With r2SCAN, we obtain for Ba2NbO4 [I4/mmm] a crystal density of 6.36 g cm⁻³, an energy above the lowest-energy combination of other phases of 5 meV/atom, a cohesive energy (E<sub>coh</sub>) of 6.13 eV atom⁻¹ and a DOS at E<sub>F</sub> of 0.27 per eV per atom. Calculations on TiRb<sub>2</sub>TeO<sub>6</sub> [R3, no. 146] with HSE06 yield a computed energy gap of 4.0 eV. Calculations on BiTeSe [C2/m] with r2SCAN+rVV10 yield a minimum swap energy ΔE<sub>swap</sub> over pairs of unlike atoms of 1.34 eV. With r2SCAN, we obtain for NiYLa<sub>2</sub> [Pnma, no. 62] (remark: the magnetic order is undecided) a site magnetic moment (max.) of 0.03 μB, a saturation magnetization of 0.03 T and an absolute value of the spin polarization at E<sub>F</sub> of 4 %.